{"compound": "Co7Al6", "space_group": "I4/mmm, #139", "method": "GGA-PBEsol", "shear modulus [GPa]": 122, "Young's modulus [GPa]": 304}
{"compound": "Ta4As3", "space_group": "I-43d, #220", "method": "r²SCAN", "shear modulus [GPa]": 66, "Young's modulus [GPa]": 177}
{"compound": "YbScAlSi2", "space_group": "P4_2/mnm, #136", "method": "r²SCAN", "shear modulus [GPa]": 69.9, "Young's modulus [GPa]": 167}
{"compound": "NaNi4O8", "space_group": "C2/m, #12", "method": "r²SCAN", "shear modulus [GPa]": 38, "Young's modulus [GPa]": 96}
{"compound": "AlPO4-20", "method": "r²SCAN+rVV10", "shear modulus [GPa]": 18, "Young's modulus [GPa]": 40, "experiment": "AlPO4 (berlinite, P3121): shear modulus 33 GPa (298 K, isotropic average, constant electric field)"}
{"compound": "Li4Mn3V(PO4)4", "space_group": "Pm, #6", "method": "r²SCAN+U", "shear modulus [GPa]": 49, "Young's modulus [GPa]": 125}
{"compound": "NaFe3Pd2O9", "space_group": "R-3c, #167", "method": "r²SCAN+U", "shear modulus [GPa]": 68, "Young's modulus [GPa]": 182}
{"compound": "YBO3", "space_group": "Pnma, #62", "method": "r²SCAN", "shear modulus [GPa]": 30, "Young's modulus [GPa]": 78}
{"compound": "Mg3BeFe8O16", "space_group": "P63mc", "method": "r²SCAN", "shear modulus [GPa]": 80, "Young's modulus [GPa]": 210}
{"compound": "Cu2ZnO3", "space_group": "F222, #22", "method": "r²SCAN+U", "shear modulus [GPa]": 27, "Young's modulus [GPa]": 75}
{"compound": "pyrolusite (MnO2)", "method": "r²SCAN", "shear modulus [GPa]": 119, "Young's modulus [GPa]": 308}
{"compound": "Al7O2F17", "space_group": "C2, #5", "method": "r²SCAN", "shear modulus [GPa]": 84, "Young's modulus [GPa]": 202}